DFT results

At the PBEsol level, AlTi3Zr2 in R-3m, no. 166 (remark: doubtful) shows an intraband plasma energy for polarisation parallel to the c axis of 3.087 eV and a ρλ product along [001] of 12.04 10⁻¹⁶ Ω m².

At the PBEsol level, GaMgSc2 in P4/mmm, no. 123 (remark: doubtful: two programs disagree under PBEsol) shows an intraband plasma energy for polarisation parallel to the c axis of 3.764 eV.

According to r2SCAN, TaNbIn in I4mm (remark: doubtful) has an intraband plasma energy for polarisation parallel to the c axis of 2.443 eV.

According to r2SCAN, AgPtNiZn in I-4m2 (on the lattice of MgPtNiZn) has an intraband plasma energy for polarisation parallel to the c axis of 6.926 eV, a ρ × λ (directional average) of 9.342 10⁻¹⁶ Ω m², a ρλ perpendicular to the c-axis of 10.11 10⁻¹⁶ Ω m² and a ρλ product along [001] of 8.110 10⁻¹⁶ Ω m².

At the PBEsol level, Mo2RuTi2 in I4/mmm, no. 139 (remark: doubtful) shows an intraband plasma energy for polarisation parallel to the c axis of 3.612 eV and a ρλ product along [001] of 24.41 10⁻¹⁶ Ω m².

According to PBEsol, NbW2Au3 in P4/mmm (on the lattice of NbW2Ir3) (remark: doubtful) has an intraband plasma energy for polarisation parallel to the c axis of 5.183 eV and a ρλ product along [001] of 13.20 10⁻¹⁶ Ω m².

At the r2SCAN level, Sr2IrGe in R3m (remark: doubtful) shows an intraband plasma energy for polarisation parallel to the c axis of 2.172 eV and a ρλ product along [001] of 48.81 10⁻¹⁶ Ω m².

At the r2SCAN level, Pd3Rh in I4/mmm, no. 139 (remark: doubtful) shows an intraband plasma energy for polarisation parallel to the c axis of 5.225 eV.

At the r2SCAN level, GePtW in P4/nmm, no. 129 (remark: doubtful) shows an intraband plasma energy for polarisation parallel to the c axis of 2.499 eV.

At the PBEsol level, La2Ni2PSi in P-6m2, no. 187 (remark: doubtful) shows an intraband plasma energy for polarisation parallel to the c axis of 0.789 eV.

According to PBEsol, Mo3PtRh2 in P4/mmm, no. 123 (remark: doubtful) has an intraband plasma energy for polarisation parallel to the c axis of 5.165 eV.

According to PBEsol, ClLa2N in R-3m, no. 166 (on the lattice of La2CCl) (remark: doubtful: two programs disagree under PBEsol) has an intraband plasma energy for polarisation parallel to the c axis of 0.746 eV and a ρλ product along [001] of 254.9 10⁻¹⁶ Ω m².

At the PBEsol level, AgHfZr4 in P4/mmm, no. 123 (remark: doubtful) shows an intraband plasma energy for polarisation parallel to the c axis of 2.777 eV.

According to PBEsol, NbW2Pd3 in P4/mmm (remark: doubtful) has an intraband plasma energy for polarisation parallel to the c axis of 5.350 eV and a ρλ product along [001] of 10.89 10⁻¹⁶ Ω m².

At the r2SCAN level, La3SrZn2 in P4/mmm, no. 123 (remark: doubtful) shows an intraband plasma energy for polarisation parallel to the c axis of 2.133 eV.

At the r2SCAN level, Al3CoTa2 in R-3m, no. 166 (remark: doubtful) shows an intraband plasma energy for polarisation parallel to the c axis of 3.567 eV.

According to PBEsol, Al2PtRh in P4/mmm, no. 123 has an intraband plasma energy for polarisation parallel to the c axis of 9.032 eV, a ρ × λ (directional average) of 11.38 10⁻¹⁶ Ω m², a ρλ perpendicular to the c-axis of 18.96 10⁻¹⁶ Ω m², a ρλ product along [001] of 6.324 10⁻¹⁶ Ω m², a Poisson's ratio from the Hill-averaged bulk and shear moduli of 0.316 and a polycrystalline P-wave velocity of 5.531 km/s.

At the PBEsol level, Ca2Mg3Y in P4/mmm, no. 123 (remark: doubtful) shows an intraband plasma energy for polarisation parallel to the c axis of 3.429 eV.

At the PBEsol level, AgSiZr2 in P4/mmm, no. 123 (on the lattice of Zr2AgAl) (remark: doubtful) shows an intraband plasma energy for polarisation parallel to the c axis of 2.801 eV.

According to r2SCAN, BaRh2Zn in R-3m, no. 166 (remark: doubtful) has an intraband plasma energy for polarisation parallel to the c axis of 1.198 eV.

At the r2SCAN level, ordered ScTe0.5S0.5 in R-3m, no. 166 (on the lattice of Y2TeS) (remark: doubtful) shows an intraband plasma energy for polarisation parallel to the c axis of 0.708 eV and a ρλ product along [001] of 323.7 10⁻¹⁶ Ω m².

According to r2SCAN, HfZr4Cu in P4/mmm (remark: doubtful) has an intraband plasma energy for polarisation parallel to the c axis of 3.091 eV.

According to PBEsol, Y2CuAl3 in P3m1 (remark: doubtful) has an intraband plasma energy for polarisation parallel to the c axis of 1.790 eV.

At the PBEsol level, AlMo3Zr2 in R-3m, no. 166 (on the lattice of Zr2V3Al) (remark: doubtful) shows an intraband plasma energy for polarisation parallel to the c axis of 3.747 eV and a ρλ product along [001] of 18.01 10⁻¹⁶ Ω m².

According to PBEsol, TiAgCu in I4mm (on the lattice of ZrAgCu) has an intraband plasma energy for polarisation parallel to the c axis of 2.246 eV, a ρ × λ (directional average) of 20.88 10⁻¹⁶ Ω m², a ρλ perpendicular to the c-axis of 18.13 10⁻¹⁶ Ω m² and a ρλ product along [001] of 29.98 10⁻¹⁶ Ω m².

At the r2SCAN level, Sr2NiCuAs2 in P-6m2 (remark: doubtful) shows an intraband plasma energy for polarisation parallel to the c axis of 0.404 eV.

According to PBEsol, AlGaPd2Sr in I-4m2, no. 119 (remark: doubtful) has an intraband plasma energy for polarisation parallel to the c axis of 4.063 eV and a ρλ product along [001] of 23.25 10⁻¹⁶ Ω m².

At the r2SCAN level, BaCu2In in R-3m, no. 166 (remark: doubtful) shows an intraband plasma energy for polarisation parallel to the c axis of 2.038 eV and a ρλ product along [001] of 56.21 10⁻¹⁶ Ω m².

According to PBEsol, YNbGa in P4/nmm (on the lattice of YNbSi) (remark: doubtful) has an intraband plasma energy for polarisation parallel to the c axis of 2.376 eV and a ρλ product along [001] of 30.67 10⁻¹⁶ Ω m².

According to r2SCAN, SrMgCu2 in R3m (on the lattice of SrMgZn2) (remark: doubtful) has an intraband plasma energy for polarisation parallel to the c axis of 3.603 eV.

At the r2SCAN level, Ag2CuRu in I-4m2, no. 119 shows an intraband plasma energy for polarisation parallel to the c axis of 5.452 eV, a ρ × λ (directional average) of 11.62 10⁻¹⁶ Ω m², a ρλ perpendicular to the c-axis of 11.31 10⁻¹⁶ Ω m² and a ρλ product along [001] of 12.30 10⁻¹⁶ Ω m².

At the r2SCAN level, TeY2Zn2 in P-6m2, no. 187 (remark: doubtful: two programs disagree under PBEsol) shows an intraband plasma energy for polarisation parallel to the c axis of 1.953 eV.